Simulation summary

Compound & Space group & Functional & Magnetic moment [μB/atom] \\
\hline
ZrBeP & P6_3/mmc, hexagonal & r2SCAN meta-GGA & 0.00 \\
RbSr(CO3)F & P-6m2, hexagonal & DFT (PBE) & 0.00 \\
Na3POS3 & Cmc21 & r2SCAN meta-GGA & 0.00 \\
Ti3InB4 & P-6m2 & r2SCAN meta-GGA & 0.00 \\
Al2B & P-3m1, trigonal & r2SCAN meta-GGA & 0.00 \\
RbH & Cmcm & r2SCAN meta-GGA & 0.00 \\
Sr2CaMgSn2 & P-4m2, tetragonal & r2SCAN+rVV10 & 0.00 \\
Ca2YAs2 & R-3m & r2SCAN meta-GGA & 0.00 \\
Ca3Au2Zn4Ga5 & Immm & r2SCAN meta-GGA & 0.00 \\
Mo2AsTeSe3 & P-3m1, trigonal & r2SCAN+D4 & 0.00 \\
HfAuGa & P63mc & r2SCAN meta-GGA & 0.00 \\
LuSeF & Cmcm & DFT (PBE) & 0.00 \\
RbGaBr4 & Pnma, orthorhombic & r2SCAN+rVV10 & 0.00 \\
indium(III) chloride & P6_3/mmc, hexagonal & HSE06+D3 & 0.00 \\
MnP-type PtGe & Pnma & r2SCAN meta-GGA & 0.00 \\
Rb2SiH6 & Fm-3m, cubic & r2SCAN+rVV10 & 0.00 \\
ordered Ga0.125Al0.875 & Fm-3m, cubic & r2SCAN meta-GGA & 0.00 \\
KSn2 & Imma, orthorhombic & r2SCAN meta-GGA & 0.00 \\
strontium bromide iodide & Pbcm, orthorhombic & r2SCAN+rVV10 & 0.00 \\
antimony trifluoride & C2/m, monoclinic & r2SCAN+rVV10 & 0.00 \\
tin(II) chloride fluoride & P2_1/m, monoclinic & r2SCAN+rVV10 & 0.00 \\
Y5NiPb3 & P6_3/mcm, hexagonal & r2SCAN meta-GGA & 0.00 \\
RaBaSn2O6 & P4/mmm, tetragonal & r2SCAN meta-GGA & 0.00 \\
BaHgSn & P6_3/mmc, hexagonal & r2SCAN+rVV10 & 0.00 \\
Ra3Pd2PtCd3 & P-62m & r2SCAN meta-GGA & 0.00 \\
Pb2CrS2Br2 & I4/mmm, tetragonal & r2SCAN+rVV10 & 0.00 \\
LiMgPtGe & F-43m, cubic & DFT (PBEsol) & 0.00 \\
La3Mg & Pm-3m, cubic & r2SCAN meta-GGA & 0.00 \\
LiSrHS & P4/nmm, tetragonal & r2SCAN meta-GGA & 0.00 \\
NaPbSb & P6_3mc, hexagonal & r2SCAN+rVV10 & 0.00 \\
SrCaZr2O6 & P2_1/m, monoclinic & r2SCAN meta-GGA & 0.00 \\
barium cadmium niobate & P-3m1, trigonal & r2SCAN meta-GGA & 0.00 \\